Calculated properties

Within r²SCAN-D4//PBE0-D3(BJ), the gas-phase reaction Os(CO)4 → Os(CO)3 + CO (remark: this method missed its lab check) is found to have a bond dissociation enthalpy at 298 K of 230.4 kJ mol⁻¹.
diamond-structure Si (Fd-3m) in which Be replaces 0.781% of the atoms (N_Be = 3.9×10²⁰ cm⁻³) (periodic dopants in charge state q = 0, undoped lattice parameters from r2SCAN, w/o SOC) was studied in HSE06 on r²SCAN geometries (remark: this method missed its lab check), where its calculated doping-induced band gap change between the host-like band edges equals -0.131 eV.
gaseous FeCl2(CO)2 (name: dicarbonyldichloroiron) was studied in binary-encounter-Bethe (BEB) theory on G0W0 levels//ωB97X-D3(BJ) (remark: not checked against measurements), where its total electron-impact ionization cross section Q_ion(70 eV) equals 15.6 Å², its total electron-impact ionization cross section Q_ion(100 eV) equals 15.6 Å², its total electron-impact ionization cross section Q_ion(200 eV) equals 13.1 Å², its total electron-impact ionization cross section Q_ion(500 eV) equals 8.13 Å² and its total electron-impact ionization cross section Q_ion(1000 eV) equals 5.06 Å².
The Zr-O pair (Zr_La–Oᵢ) in A-type lanthanum oxide (charge +2, spin 1/2, about C1 symmetry, nucleus: La with 8 O at 2.30 to 2.88 Å, 2.88 Å from the atom with the most spin) was studied in HSE06, where its spin-up minus spin-down electron count in the atom's Voronoi cell equals -0.005 electrons, its local p-channel spin population (PAW-sphere projection) equals -0.001 electrons and its atomic d spin population ρd (PAW sphere) equals -0.003 electrons.
Within ωB97X-D3(BJ), the TS of the protolysis SiCl(NH₂)₃(g) + NH₃(g) → Si(NH₂)₄(g) + HCl(g) (singlet pathway, elementary step 1 of 2) is found to have an abs(ν_imag) of 107 cm-1 and an overall charge on the first reactant's atoms by Hirshfeld (stockholder) partitioning of -0.34 e.
An O atom (neighbours Zn at 1.90 Å (which has 4 O), Zn at 1.94 Å (5 O), In at 2.23 Å (5 O); 2.6 Å from the defect) at interstitial H (charge -1; as H on metal; nearest metals Zn at 1.6 Å, In at 2.0 Å, Zn at 2.7 Å, Zn at 2.8 Å and Zn at 3.1 Å) in amorphous In-Ga-Zn oxide (In:Ga:Zn = 4:2:3) was studied in HSE06 ΔSCF on r²SCAN geometries (remark: not checked against measurements; a learned potential made the glass; usually not the lowest form at this charge; includes a lasting rearrangement of the glass; without the cell's charged background, about 0.2 eV higher per unit of positive charge), where its O 1s core-level shift (CLS) from the mean O binding energy in the pristine film equals -1.22 eV.
Within r²SCAN ΔSCF, an Al atom (bonded to 1 F at 1.90 Å and 8 Ti at 2.65 to 3.16 Å; bonded to the added F; 4.1 Å into the electrode from the electrode's outer plane) at interstitial F (4.1 Å into the electrode from the electrode's outer plane) in a stack of metal-insulator-metal stack (monoclinic HfO₂(001), Ti₃AlC(001) electrodes) (remark: atoms' shifts narrowly missed their lab check; one small model of the interface; the stack's own moments are left out; the frozen core made Al's shifts 12% off in test molecules) is found to have a ΔEB(Al 2p) relative to the electrode-interior average without the defect of 0.73 eV.
Within r2SCAN, an O atom (bonded to 3 In and 1 Zn at 2.04 to 2.36 Å) in amorphous In-Ga-Zn oxide (In:Ga:Zn = 4:1:1) (defect-free, quenched sample 6) (remark: such values missed their lab check; a learned potential made the glass) is found to have a ¹⁷O quadrupolar coupling constant C_Q of 3.47 MHz and an electric field gradient asymmetry parameter of 0.84.
Within one-shot HSE06 on r²SCAN+rVV10 orbitals and geometries, a free-standing (011) film of 12 cation layers cut from polar orthorhombic (Pca21) HfO2 (polar axis c, bare) (remark: not checked against measurements; it may have no barrier to the lower form; only metastable; the k-mesh can miss a band edge) is found to have an ionization energy (IE) of the surface toward which the polarization points of 3.55 eV, an electron affinity χ of the negatively poled surface of 4.98 eV and a calculated VBM–CBM gap (counting any surface states) of 2.08 eV.
the aqueous cleavage of the Si-O bond of Si(OH)3-OAl(OH)3⁻ (a cluster model of a silicate of Al) by F⁻ (associative attack at 1 molar etchant, with 3 more water molecules included explicitly) was studied in ωB97M-V/SMD//B3LYP-D4 (remark: this method missed its lab check; the change with temperature is unreliable; continuum solvation is poor at so high a charge; the metal has fewer neighbors than in many solids, so may react far more easily than its film; the metal may hold too few waters; forms with a further bridge, which can be much lower, were left out), where its ΔG‡ at 80 °C (maximum rise in G from the reactants or any prior minimum) equals 103.8 kJ mol⁻¹ and its base-10 logarithm of the per-bond Eyring rate in s⁻¹ at 80 °C and an etchant concentration of 1 mol L⁻¹ equals -2.5.
Within DLPNO-CCSD(T)/CBS//B3LYP-D4 plus ωB97M-V/SMD solvation, the aqueous cleavage of the Si-Si bond of Si(OH)3-SiH2PH2 (a cluster model of phosphorus-doped silicon) by water (alt. to lowest path found, associative mechanism, pure H₂O, 3 additional explicit H₂O) (remark: this method missed its lab check) is found to have a ΔG‡ at 25 °C (maximum rise in G from the reactants or any prior minimum) of 115.2 kJ mol⁻¹.
Within PBEsol on HSE06 geometries, Ga on In's site next to Mo on In's site in bixbyite In2O3 (Ia-3) (charge +1, spin 1, on the In site with 6 O at a mean 2.18 Å and the In site with 6 O at a mean 2.19 Å, about C1 symmetry, nucleus: In with 6 O at 2.16 to 2.27 Å, 3.38 Å from the atom with the most spin) (remark: not a gapped ground state in this method; the isotropic part lacks core polarization) is found to have an indium-115 isotropic HFC constant of 228 MHz and a b(¹¹⁵In) (A∥ = a + 2b) of 1.77 MHz.
Within LAK on r²SCAN geometries, an O atom (bonded to 3 In; to 4 In without the defect; 2.00 Å from the defect) at an O vacancy (charge +2; the missing O was bonded to 3 In; nearest metals In at 2.0 Å, In at 2.0 Å, In at 2.2 Å, In at 3.4 Å and In at 3.4 Å) in amorphous indium-zinc oxide (2:1 In:Zn) (remark: such values missed their lab check; a learned potential made the glass) is found to have a ¹⁷O quadrupolar coupling constant C_Q of 4.07 MHz.
Within HISS + transition-state theory with a kT/h prefactor, an O vacancy near the interface of a SiO₂ layer on the polar faces of Al₀.₂₅Ga₀.₇₅N (3.0 Å into the amorphous SiO2 from interface 1, the metal face, (0001), of Al0.25Ga0.75N against SiO2, total charge 0, reaction: Si-Si + H2 → Si-H + H-Si) (remark: one path at one site in one model; an end point may not be fully relaxed; not checked against measurements) is found to have a log10 kf (kf in s⁻¹, ZPE-corrected) at 125 °C of 5.9, a log10 kf (kf in s⁻¹, ZPE-corrected) at 400 °C of 9.0, a log10 of the ZPE-corrected reverse rate constant in s⁻¹ at 125 °C of -13.3 and a log10 of the ZPE-corrected reverse rate constant in s⁻¹ at 400 °C of -2.4.
Within r²SCAN+rVV10, a surface Mo atom (bonded to 10 Mo, and to Hf of the adsorbate; 0.1 Å below the adsorbate-free surface's top heavy atom) beside intact adsorbed Hf(OEt)4 on Mo(110) (clean surface) (adsorption density 0.65 nm⁻²) is found to have a d_min(Mo–Mo) of 2.60 Å, a longest Mo–Mo bond length of 3.27 Å and an interatomic distance of the Mo-Hf bond (substrate to adsorbate) of 2.79 Å.
Within PBEsol, the band of the Si-O stretch of O bonded to Ir and Si (mixed with the rock of CH2 bonded to two C; 2 modes per cell) at the reacting site after the step O-H* + Ir(EtCp)(cod) → O-Ir(cod)* + EtCpH (cod = 1,5-cyclooctadiene) on α-cristobalite SiO₂(101) slab bearing 4.9 single silanols (≡Si-OH) per square nanometer of surface (cell area 1.6 nm²) (remark: another conformer than in r2SCAN+rVV10; the product may have lower forms) is found to have a mean internuclear distance r of the bonds taking part in the stretch of 1.605 Å.